Formula & Case & Theory & Remark & Result \\
\hline
freestanding (001)-oriented ZrO2 thin film 6 cation layers thick, cut from the ferroelectric orthorhombic Pca2_1 phase & polar c direction, ε∥ = +3% (biaxial), both faces bare, their signs taken from the polarization as cut & r2SCAN+rVV10 & this method missed its lab check; the film left that phase as it relaxed, and what it became depends on the search & bulk-referenced out-of-plane strain between cation planes 1 and 2 (labeled from the face with positive bound polarization charge) -12.0 %; bulk-referenced out-of-plane strain between cation planes 2 and 3 (labeled from the face with positive bound polarization charge) 11.7 %; bulk-referenced out-of-plane strain between cation planes 3 and 4 (labeled from the face with positive bound polarization charge) -10.2 %; bulk-referenced out-of-plane strain between cation planes 4 and 5 (labeled from the face with positive bound polarization charge) 11.7 %; bulk-referenced out-of-plane strain between cation planes 5 and 6 (labeled from the face with positive bound polarization charge) -11.9 % \\
freestanding (010)-oriented HfO2 thin film 2 cation layers thick, cut from the ferroelectric orthorhombic Pca2_1 phase & polar axis along c, 2 O per surface replaced by 2 F each, per 26 Å² cell & r2SCAN+rVV10 & not checked against measurements; the film left that phase as it relaxed, and what it became depends on the search & surface relaxation of the metal-layer spacing d_1,2 compared with the bulk crystal (first layer outermost, mean of both surfaces) 20.4 % \\
freestanding (001)-oriented Hf0.5Zr0.5O2 thin film 6 cation layers thick, cut from the ferroelectric orthorhombic Pca2_1 phase & polarization along c, Hf and Zr on alternating planes, (1×2) surface cell of 53 Å² with 1 OH⁻ bound to the positive side and 1 H⁺ to the negative side & r2SCAN+rVV10 & not checked against measurements & bulk-referenced out-of-plane strain between cation planes 1 and 2 (labeled from the face with positive bound polarization charge) -2.0 %; bulk-referenced out-of-plane strain between cation planes 2 and 3 (labeled from the face with positive bound polarization charge) 1.4 %; bulk-referenced out-of-plane strain between cation planes 3 and 4 (labeled from the face with positive bound polarization charge) 0.5 %; bulk-referenced out-of-plane strain between cation planes 4 and 5 (labeled from the face with positive bound polarization charge) 2.0 %; bulk-referenced out-of-plane strain between cation planes 5 and 6 (labeled from the face with positive bound polarization charge) 0.1 % \\